Calculated properties

gas-phase reaction Al(iBu)Cl2 → AlHCl2 + Me2C=CH2 by ωB97M(2)//PBE0-D3(BJ) (remark: not checked against measurements) → reaction enthalpy at 298 K 114.5 kJ/mol